| formula | space group | case | expt. | functional | remark | result |
|---|---|---|---|---|---|---|
| cubic SrF2 | Fm-3m | -0.8% biaxial strain in the (001) plane | unstrained SrF2 (fluorite, Fm-3m): highest zone-centre phonon = 383 cm⁻¹ (300 K) | DFT-PBEsol | without LO-TO splitting | ω_max(Γ) 292 cm-1 |
| trigonal La3Zn2Ag | P-3m1, trigonal | - | - | PET-OMAD-S (machine-learned potential) | - | max. Γ phonon freq. (computed cell) 115.3 cm-1; enthalpy of mixing ΔH_mix from the Pm-3m end members LaZn and LaAg 5.346 meV per atom |
| cubic boron nitride | - | -0.5% equibiaxial strain in (111) | unstrained BN (zincblende, F-43m): band gap = 6.4 eV (300 K, indirect) | HSE06@PBE | - | calculated energy gap 5.86 eV |
| InAl2P2As | I-4m2 | - | - | GFN1-xTB (tight binding) | - | V/N 22.9 Å^3/atom |
| trigonal lanthanum oxyselenide (La2O2Se) | P-3m1, trigonal | [0001] axis strained uniaxially by +1.5% | unstrained La2O2Se (hexagonal La2O3 type, P-3m1): a = 4.07, c = 7.124 Å | DFT-PBEsol | - | unit-cell parameter a 4.029 Å; lattice parameter c 7.200 Å; ρ_calc 6.380 g/cm^3; mean NN distance 2.552 Å; shortest bond length from O to its first coordination sphere 2.411 Å; first-shell O bond distance (max.) 2.414 Å |
| lithium fluoride (LiF) | - | [001] axis strained uniaxially by +3% | - | DFT-PBE | - | energy relative to the unstrained structure 1.743 meV per atom; uniaxial normal stress (compression negative) 2.101 GPa |
| hexagonal caesium antimonide (Cs3Sb) | P6_3/mmc, hexagonal | - | - | PET-MAD-S 1.6 (machine-learned potential) | - | V/N 56.0 Å^3/atom |
| tetragonal SnZnO2 | I-42d, tetragonal | - | - | SevenNet-0 (machine-learned potential) | - | formation energy per atom -1.12 eV/atom |